{"formula": "Y₆ScAlN₈", "sg": "P2/m", "xc": "r²SCAN-L", "volume [Å³ per atom]": 13.4}
{"formula": "W₄Ru₅Al", "sg": "P4/mmm", "xc": "BEEF-vdW", "volume [Å³ per atom]": 14.8}
{"formula": "CsLaCdCl6", "sg": "P312", "xc": "GGA-PBEsol", "volume [Å³ per atom]": 35.9}
{"formula": "CdSnBi2", "sg": "Fm-3m", "case": "at 3 GPa", "xc": "MS-PBEl", "volume [Å³ per atom]": 26.7}